First-principles data

DFT (LDA) gives a neutral hydrogen interstitial defect in Ga$_{3}$In$_{3}$PSb$_{5}$ [Cm] (36 atoms per supercell, pure elements as reference) (remark: doubtful: it includes the strain energy of another functional's geometry) an E$_{f}$ of 0.65 eV.
r2SCAN+D4 predicts that a neutral copper-on-silicon antisite in Cu$_{2}$SiSe$_{4}$ [I-42m] (35 atoms per supercell, pure elements as reference) has an E$_{f}$ of 2.06 eV.
PET-OMat-S (machine-learned potential) predicts that a neutral vacancy on the nitrogen sublattice (site 2 of 4) in NbHf$_{4}$CN$_{4}$ [R3m] (30 atoms per supercell, pure elements as reference) has an E$_{f}$ of 2.29 eV.
DFT-HSE06 predicts that a neutral vacancy on the bismuth sublattice (next to 2 Se and 4 Te) in a sheet of Bi$_{4}$Sb$_{2}$SeTe$_{8}$ (30 atoms per supercell, pure elements as reference) (remark: doubtful: it includes the strain energy of another functional's geometry) has an E$_{f}$ of 2.00 eV.
DFT-PBEsol predicts that a neutral vacancy on the gold sublattice in Zn$_{2}$AuRu [P4/mmm] (32 atoms per supercell, pure elements as reference) has an E$_{f}$ of 1.41 eV.
r2SCAN+rVV10 predicts that a neutral carbon interstitial defect in NiRh$_{4}$ [I4/mmm] (rhodium-rich, 25 atoms/cell) has an E$_{f}$ of 0.72 eV.
DFT-r2SCAN gives a neutral vacancy on the tellurium sublattice (site 6 of 6) in Cd$_{3}$BeMg$_{2}$Te$_{6}$ [P3m1] (48 atoms per supercell, pure elements as reference) an E$_{f}$ of 3.20 eV.
DFT-r2SCAN gives a neutral vacancy on the hafnium sublattice in TaHfC$_{2}$ [R-3m] (28 atoms per supercell, pure elements as reference) an E$_{f}$ of 6.10 eV.
DFT-PBEsol gives a neutral vacancy on the tantalum sublattice in AlTa$_{2}$TiC$_{2}$ [P6$_{3}$/mmc] (48 atoms per supercell, pure elements as reference) an E$_{f}$ of 4.66 eV.
DFT-PBEsol gives a neutral vacancy on the holmium sublattice in holmium orthovanadate [I4$_{1}$/amd] (36 atoms per supercell, pure elements as reference) an E$_{f}$ of 12.81 eV.
r2SCAN+D3(BJ)-ATM gives a neutral vacancy on the zinc sublattice (11-fold site) in Zn$_{6}$Au$_{4}$Sr [P-6m2] (33 atoms per supercell, pure elements as reference) an E$_{f}$ of 0.85 eV.
DFT-r2SCAN gives a neutral vacancy on the tellurium sublattice in LaBaTe$_{2}$ [P6$_{3}$/mmc] (32 atoms per supercell, pure elements as reference) an E$_{f}$ of 4.62 eV.
r2SCAN+D3(BJ) gives a neutral vacancy on the oxygen sublattice in Ga$_{2}$Sc$_{6}$O [Fm-3m] (36 atoms per supercell, pure elements as reference) an E$_{f}$ of 6.66 eV.
PET-MAD-S 1.6 (machine-learned potential) gives a neutral tellurium-on-selenium antisite (next to 1 Mg and 3 Zn) in Zn$_{3}$MgSe$_{3}$Te [P3m1] (32 atoms per supercell, pure elements as reference) an E$_{f}$ of 0.61 eV.
r2SCAN+D3(BJ) gives a neutral tellurium-on-sulfur antisite (site 2 of 2) in Hf$_{3}$S$_{2}$Se$_{3}$Te [Cm] (27 atoms per supercell, pure elements as reference) an E$_{f}$ of 1.43 eV.
SevenNet-0 (machine-learned potential) predicts that a neutral selenium-on-sulfur antisite in FeSeS [P2$_{1}$3] (24 atoms per supercell, pure elements as reference) has an E$_{f}$ of 0.43 eV.
DFT-r2SCAN gives a neutral vacancy on the arsenic sublattice in B$_{6}$N$_{3}$P$_{2}$As [P3m1] (48 atoms per supercell, pure elements as reference) an E$_{f}$ of 2.25 eV.
optB86b-vdW predicts that a neutral gallium-on-scandium antisite in AlGaScN$_{3}$ [Cmc2$_{1}$] (24 atoms per supercell, pure elements as reference) (remark: doubtful: it includes the strain energy of another functional's geometry) has an E$_{f}$ of 2.58 eV.
PET-OMat-S (machine-learned potential) predicts that a neutral carbon interstitial defect in In$_{8}$NiMg$_{2}$ [P4/mmm] (33 atoms per supercell, pure elements as reference) has an E$_{f}$ of 2.43 eV.
SevenNet-0 (machine-learned potential) predicts that a neutral vacancy on the hydrogen sublattice in HInO$_{2}$ [P2$_{1}$3] (64 atoms per supercell, pure elements as reference) has an E$_{f}$ of 2.19 eV.
DFT-r2SCAN predicts that a neutral vacancy on the nitrogen sublattice (next to 3 Ca and 3 Ta) in TaMgCaN$_{3}$ [P2$_{1}$/m] (24 atoms per supercell, pure elements as reference) has an E$_{f}$ of 4.03 eV.
DFT-r2SCAN predicts that a neutral gallium-on-gold antisite in Ga$_{7}$Au$_{2}$Ca$_{3}$ [C2/m] (36 atoms per supercell, pure elements as reference) has an E$_{f}$ of 0.62 eV.
DFT-HSE06 predicts that a neutral bismuth-on-calcium antisite (site 2 of 2) in Bi$_{5}$AuCa$_{8}$ [I-4] (28 atoms per supercell, pure elements as reference) (remark: doubtful: it includes the strain energy of another functional's geometry) has an E$_{f}$ of 2.23 eV.
DFT-PBEsol gives a neutral hydrogen interstitial defect in PdPtLa$_{2}$P$_{2}$ [P-6m2] (24 atoms per supercell, pure elements as reference) an E$_{f}$ of -0.02 eV.